Computed values

Task: estimate the HSE06 on r2SCAN geometries result for an O atom (bonded to 3 Ga; 3.82 Å from the defect) at interstitial H (charge -1; as H on metal; nearest metals Zn at 1.7 Å, In at 1.8 Å, In at 2.6 Å, In at 3.3 Å and Ga at 3.7 Å) in amorphous 3:2:1 indium-gallium-zinc oxide (remark: such values missed their lab check; a learned potential made the glass; usually not the lowest form at this charge).
Answer: ¹⁷O quadrupole coupling C_Q (eQV_zz/h) 5.94 MHz

Q: What does HSE06 on r2SCAN geometries give for an O atom (bonded to 4 In; 3.28 Å from the defect) at interstitial H (charge -1; as H on metal; nearest metals In at 1.8 Å, In at 2.0 Å, Ga at 2.4 Å, Ga at 3.3 Å and Ga at 3.6 Å) in amorphous indium gallium oxide with an atomic In:Ga ratio of 2:1 (remark: such values missed their lab check; a learned potential made the glass; usually not the lowest form at this charge)?
A: The ¹⁷O quadrupole coupling C_Q (eQV_zz/h) is 3.50 MHz.

Task: estimate the LAK on r2SCAN geometries result for an O atom (bonded to 2 Ga and 1 Zn at 1.81 to 2.00 Å) in amorphous gallium zinc oxide with an atomic Ga:Zn ratio of 2:1 (defect-free quenched configuration #6) (remark: such values missed their lab check; a learned potential made the glass).
Answer: ¹⁷O quadrupole coupling C_Q (eQV_zz/h) 4.37 MHz

Task: estimate the LAK on r2SCAN geometries result for an O atom (bonded to 2 In and 1 Ga at 1.89 to 2.12 Å) in amorphous 2:1:1 indium-gallium-zinc oxide (defect-free quenched configuration #8) (remark: such values missed their lab check; a learned potential made the glass).
Answer: ¹⁷O quadrupole coupling C_Q (eQV_zz/h) 4.45 MHz

Q: What does r²SCAN give for an O atom (bonded to 2 Ga and 1 Zn; to 1 Ga and 2 Zn without the defect; 1.91 Å from the defect) at an O vacancy (charge +2; the missing O was bonded to 3 Ga; nearest metals Ga at 1.8 Å, Ga at 2.2 Å, Ga at 2.5 Å, Zn at 2.9 Å and Zn at 3.8 Å) in amorphous Ga-Zn oxide (Ga:Zn = 1:1) (remark: such values missed their lab check; a learned potential made the glass; includes a lasting rearrangement of the glass)?
A: The ¹⁷O quadrupole coupling C_Q (eQV_zz/h) is 4.62 MHz and the asymmetry parameter η of the electric field gradient tensor is 0.17.

Task: estimate the HSE06 on r2SCAN geometries result for an O atom (bonded to 2 Ga and 2 Zn; to 2 Ga and 1 Zn without the defect; 2.56 Å from the defect) at an O vacancy holding one H (charge -1; as H on metal; the missing O was bonded to 2 Ga and 1 Zn; nearest metals Ga at 1.4 Å, Ga at 1.8 Å, Zn at 2.8 Å, Ga at 3.2 Å and Ga at 3.3 Å) in amorphous gallium zinc oxide with an atomic Ga:Zn ratio of 5:1 (remark: such values missed their lab check; a learned potential made the glass; metals trap two of the electrons).
Answer: ¹⁷O quadrupole coupling C_Q (eQV_zz/h) 2.85 MHz

Task: estimate the r²SCAN result for an O atom (bonded to 2 In, 1 Ga and 1 Zn; 3.85 Å from the defect) at an O vacancy with one H 2.4 Å away (charge -1; as H on metal; the missing O was bonded to 2 Ga and 1 Zn; the metals nearest to the vacant site are Zn at 1.4 Å, Ga at 1.4 Å, Ga at 2.0 Å, Zn at 3.4 Å and Zn at 3.7 Å) in amorphous InGaZnO4 (cooled at 3 K/ps) (remark: such values missed their lab check; a learned potential made the glass; it may ionize in a larger cell; metals trap two of the electrons, and in HSE06 such forms are almost never as stable as charge +1).
Answer: ¹⁷O quadrupole coupling C_Q (eQV_zz/h) 1.75 MHz and asymmetry parameter η of the electric field gradient tensor 0.79

Q: What does LAK on r2SCAN geometries give for an O atom (bonded to 2 In and 2 Ga at 1.90 to 2.29 Å) in amorphous indium gallium oxide with an atomic In:Ga ratio of 1:2 (defect-free quenched configuration #3) (remark: such values missed their lab check; a learned potential made the glass; the sign means little, as η is near 1)?
A: The ¹⁷O quadrupole coupling C_Q (eQV_zz/h) is -2.59 MHz.